Calculated properties

With RPBE//rev-vdW-DF2, we obtain for scission of surface-bound Ir(CH<sub>2</sub>CHCH<sub>2</sub>)<sub>2</sub>(CH<sub>2</sub>CCH<sub>2</sub>) into surface-bound Ir(CH<sub>2</sub>CHCH<sub>2</sub>)<sub>2</sub> and CH<sub>2</sub>CCH<sub>2</sub> on Ir(211) (remark: this method puts whole depositions too far uphill) a reaction energy (each species adsorbed separately) of -0.67 eV.